Calculated properties

CoSi2 in Fm-3m, randomly placed Si vacancies, 2.9 per 100 lattice sites, or 4% of the Si sites by DFT-PBEsol => shortest distance from Co to the nearest Co 3.19 Å, shortest distance from Co to the nearest Si 2.24 Å, shortest distance from Si to the nearest Si 2.51 Å